substitutional C on an O site with added H near the amorphous Al<sub>2</sub>O<sub>3</sub>/amorphous InGaZnO<sub>4</sub> interface, in the amorphous InGaZnO<sub>4</sub>, 0.1 Å away from interface 2
functional: TASK
remark: one site in one model; a metastable level in HSE06; the glass itself may hold the carrier; the passivant doesn't stay bonded at the defect; includes a wider rearrangement of the stack; an unsure charge correction; the same calculation in HSE06 missed its lab check
(+7/+5) charge transition level above the VBM of amorphous InGaZnO<sub>4</sub>: 1.72 eV

interstitial oxygen near the interface between amorphous SiO<sub>2</sub> and the underlying amorphous InGaZnO<sub>4</sub>, within amorphous InGaZnO<sub>4</sub> at 5.7 Å from interface 1, bonding changes from 1 In + 1 O + 1 Zn at charge +2 to 2 Ga + 1 In + 1 Zn at charge -2
functional: TASK
remark: one site in one model; a metastable level in HSE06; the glass itself may hold the carrier; includes a wider rearrangement of the stack; the defect moves or rebonds away from this site; not converged with the cell's size; its depth differs with its charge; the same calculation in HSE06 missed its lab check
(-1/-2) charge transition level above the VBM of amorphous InGaZnO<sub>4</sub>: 0.74 eV

Si replacing Hf near the interface of an amorphous HfO<sub>2</sub> layer on amorphous InGaZnO<sub>4</sub>, in the amorphous HfO<sub>2</sub>, 2.6 Å away from interface 1
functional: HISS
remark: one site in one model; includes a wider rearrangement of the stack; involves a charge at which the stack's own anions bond to each other; the same calculation in HSE06 missed its lab check
(+2/0) charge transition level above the VBM of amorphous InGaZnO<sub>4</sub>: 2.38 eV